Computed values

| compound | system | theory | remark | result |
|---|---|---|---|---|
| gas-phase ion-pair formation e⁻ + Cr(CO)5(SMe2) → Cr(CO)5⁻ + Me2S⁺ + e⁻ | - | B2GP-PLYP-D3(BJ)//ωB97X-D3(BJ) | not checked against measurements; spin-contaminated | thermochemical threshold at 0 K 8.49 eV |
| reaction MoO2(acac)2* → MoO2(CH3C(O)CHC(CH2)O)(acac)* + H* on Mo(321) precovered with 5.4 Al per nm² | 1.67 nm² cell, acac: acetylacetonate | rev-vdW-DF2 | - | length of the breaking C-H bond in the transition state 1.49 Å; magnitude of the imaginary frequency at the transition state in the rigid-slab approximation 931 cm-1; net charge on the adsorbate at the saddle point (Bader partitioning) -4.33 e; ZPE correction to the forward barrier -0.11 eV |
| amorphous In2O3 | In atom (bonded to 6 O; 3.91 Å from the defect) at interstitial H (charge -1; as H on metal; nearest metals In at 2.0 Å, In at 2.1 Å, In at 2.4 Å, In at 2.8 Å and In at 3.3 Å) | DFT-r2SCAN | not checked against measurements; a learned potential made the glass; usually not the lowest form at this charge; without the cell's charged background, about 0.2 eV higher per unit of positive charge; with the core hole its sign may differ | initial-state In 1s core-level binding energy shift relative to the In average in the defect-free film 0.23 eV; initial-state In 1s core-level binding energy shift relative to the same atom in the defect-free structure 0.00 eV |
| Zn at the Σ3 (112)[1-10] symmetric tilt grain boundary (coherent twin) in bcc W | substituting for W, 8.13 solute atoms per nm² | r²SCAN + Landauer transport | this method missed its lab check on pure metals' clean boundaries; may not be converged | RA_doped − RA_clean 0.659 fΩ m²; areal resistance 1.65 fΩ m²; mean reflection coefficient for electrons 58.1 %; areal Landauer conductance 0.3512 ×10¹⁵ S/m² |